DFT results

At the HSE06 level, a vacant O site near the interface of SiO₂ on both polar faces of Al₀.₂₅Ga₀.₇₅N (Al₀.₂₅Ga₀.₇₅N(0001̄) N-face/amorphous SiO₂, interface 2, 1.8 Å into the SiO₂, site with 1 Ga + 1 Si nearest neighbours) (remark: one site in one model; a metastable level; the defect moves or rebonds away from this site; not converged with the cell's size; this method missed its lab check) shows an ε(+2/+1) − E_VBM, Al₀.₂₅Ga₀.₇₅N of 3.02 eV, an E_C − E_t (+2/+1, Al₀.₂₅Ga₀.₇₅N) of 0.70 eV, a +2/+1 CTL referenced to the VBM of amorphous SiO₂ of 3.88 eV, an E_c − E(+2/+1), amorphous SiO₂ of 3.59 eV, an ε(+1/0) − E_VBM, Al₀.₂₅Ga₀.₇₅N of 1.36 eV and an E_C − E_t (+1/0, Al₀.₂₅Ga₀.₇₅N) of 2.36 eV.